{"compound": "ordered LiIn0.5Ga0.5Se2", "space_group": "I-4, No. 82", "method": "MACE-MPA-0 (machine-learned potential)", "remark": "without LO-TO splitting", "highest-frequency Γ mode without LO–TO splitting [cm⁻¹]": 343}